{"compound": "NiB", "system": "(001) film, about 9 Å thick", "method": "DFT (LDA)", "density of states within about 0.2 eV of the Fermi level [states/eV per atom]": 0.283}
{"compound": "TaMoN", "space_group": "P4/nmm", "system": "(100) surface, 6.1 Å film", "method": "vdW-DF2", "density of states within about 0.2 eV of the Fermi level [states/eV per atom]": 0.738}
{"compound": "TaNbN2", "space_group": "P-6m2", "system": "(11-20) surface, 7.3 Å film", "method": "DFT (LDA)", "density of states within about 0.2 eV of the Fermi level [states/eV per atom]": 0.509}
{"compound": "RhSn", "space_group": "P213", "method": "optB88-vdW", "remark": "doubtful", "density of states within about 0.2 eV of the Fermi level [states/eV per atom]": 0.229}
{"compound": "beta-tin Si", "system": "(001) facet, 10.6 Å film", "method": "DFT (LDA)", "remark": "doubtful", "density of states within about 0.2 eV of the Fermi level [states/eV per atom]": 0.340}
{"compound": "Ti2Zr", "space_group": "P-6m2, no. 187", "system": "(11-20) facet, 11.7 Å film", "method": "DFT-PBEsol", "density of states within about 0.2 eV of the Fermi level [states/eV per atom]": 1.463}
{"compound": "WNbGeSi3", "space_group": "Amm2, no. 38", "system": "(010) facet, 9.2 Å film", "method": "optB88-vdW", "density of states within about 0.2 eV of the Fermi level [states/eV per atom]": 0.567}
{"compound": "ZnPt3", "system": "(111)-oriented film, about 9 Å thick, with Ga for the outermost Zn", "method": "DFT-PBEsol", "density of states within about 0.2 eV of the Fermi level [states/eV per atom]": 0.859}
{"compound": "In2Au", "space_group": "Fm-3m, no. 225", "system": "(110) facet, 4.6 Å film", "method": "DFT-PBE", "remark": "doubtful", "density of states within about 0.2 eV of the Fermi level [states/eV per atom]": 0.488}
{"compound": "MoW4", "space_group": "C2/m, no. 12", "system": "(110) facet, 4.2 Å film", "method": "DFT-PBE", "density of states within about 0.2 eV of the Fermi level [states/eV per atom]": 1.015}
{"compound": "famatinite-type Cu3SbSe4", "method": "DFT-r2SCAN", "density of states within about 0.2 eV of the Fermi level [states/eV per atom]": 0.330}
{"compound": "Cr", "system": "(001)-oriented film, about 10 Å thick, with Fe for the outermost Cr", "method": "WC", "remark": "doubtful", "density of states within about 0.2 eV of the Fermi level [states/eV per atom]": 1.010, "spin polarisation near the Fermi level [%]": -21.33, "largest spin moment on one atom [μB]": 1.875}